[r2SCAN] MnCo2In3 in P4/mmm: density of states within about 0.4 eV of the Fermi energy = 0.723 states/eV per atom, spin polarization P close to the Fermi level = -52.71 %, highest spin magnetic moment among all atomic sites = 3.887 Bohr magnetons
[vdW-DF3-opt2] Ti2RhAl8 in P4/mmm: density of states within about 0.4 eV of the Fermi energy = 0.459 states/eV per atom
[TASK] SnCd5S2Te4 in Cm, keeping the SnGe5S2Te4 lattice: density of states within about 0.4 eV of the Fermi energy = 0.095 states/eV per atom
[PBEsol] Ta3VSn4 in Amm2: density of states within about 0.4 eV of the Fermi energy = 0.756 states/eV per atom, Voigt–Reuss–Hill shear modulus = 42.43 GPa, E_Hill = 112.7 GPa, maximum zone-centre phonon frequency ω_max of the modelled cell = 217.4 cm-1, mixing energy relative to VSn and TaSn in the I4/mmm structure = 20.36 meV atom⁻¹, polycrystalline Poisson's ratio ν (Hill average) = 0.328
[OFR2] Mg4Pt3AuAlGa in P1: density of states within about 0.4 eV of the Fermi energy = 0.313 states/eV per atom
[PBEsol] PtGe in Imm2, on the lattice of SnGe: density of states within about 0.4 eV of the Fermi energy = 0.532 states/eV per atom, maximum zone-centre phonon frequency ω_max of the modelled cell = 223.7 cm-1
[r2SCAN+SOC] Y6C2NO3 in C2/m, at 2 GPa: density of states within about 0.4 eV of the Fermi energy = 0.133 states/eV per atom
[LDA] ZrNi2B2 in I4/mmm: density of states within about 0.4 eV of the Fermi energy = 0.580 states/eV per atom
[WC] Y2SiS in C2/m: density of states within about 0.4 eV of the Fermi energy = 0.258 states/eV per atom
[r2SCAN] SrCaN2H in P-1: density of states within about 0.4 eV of the Fermi energy = 0.355 states/eV per atom, maximum zone-centre phonon frequency ω_max of the modelled cell = 1274 cm-1, mixing energy relative to Sr2N2H and Ca2N2H in the C2/c structure = 10.07 meV atom⁻¹
[optB86b-vdW] AuCu4Sn3 in Pmm2: density of states within about 0.4 eV of the Fermi energy = 0.399 states/eV per atom
[LDA] TaPt in Pmma: density of states within about 0.4 eV of the Fermi energy = 0.762 states/eV per atom